The reaction Si2H6(g) → Si2H5* + H* (dissociative adsorption) at the two atoms of the upper terrace's last dimer (bare Si and bare Si) on clean Si(001)-(2×1) with rebonded SB steps (4.73 nm² cell) was studied in transition-state theory on rev-vdW-DF2//r2SCAN+rVV10 (remark: r2SCAN+rVV10 missed its lab check on barriers; the steps were kept buckled, though a level form with spins is lower in some methods), where its log10(k/s⁻¹) from the adsorbed state at 800 °C equals 10.0 and its log10(k/s⁻¹) from the adsorbed state at 1000 °C equals 10.3.
Within transition-state theory on rev-vdW-DF2//r2SCAN+rVV10, the reaction O-H* + O-AlMe2* → (O)2AlMe* + CH4 (later ligand exchange; following O-H* + AlMe3 → O-AlMe2* + CH4; the grafted Al is bonded to one O and one OH of the surface) on amorphous SiO₂ with 4.1×10¹⁴ OH/cm² (1.45 nm² cell) (remark: r2SCAN+rVV10 missed its lab check on barriers; a higher saddle may lie on the way; one patch of a glass that a learned potential made) is found to have a log k (base 10, s⁻¹), 100 °C of 6.1, a log k (base 10, s⁻¹), 200 °C of 7.4, a log k (base 10, s⁻¹), 300 °C of 8.3 and a log k (base 10, s⁻¹), 400 °C of 8.9.